[r2SCAN] monoclinic HfO2 (P2_1/c), Co-for-Hf substitution (CoHf), total magnetization (μB): 4 for q = -1, 3 for q = -2 (remark: from an extrapolated curve; such barriers missed their lab check, and real ones can be far lower): classical capture barrier from the configuration-coordinate curves (electron capture at charge -1) = 1.09 eV
[r2SCAN] diamond cubic Si (Fd-3m), Si vacancy complexed with Sn on a lattice site (VSi–SnSi), total magnetization (μB): 1 for q = -1, 0 for q = -2 (remark: it has rearranged away from the named sites; one charge would lose its carrier to a band; such barriers missed their lab check, and real ones can be far lower): classical capture barrier from the configuration-coordinate curves (electron capture at charge -1) = 0.01 eV, Marcus capture barrier (electron capture at charge -1) = 0.01 eV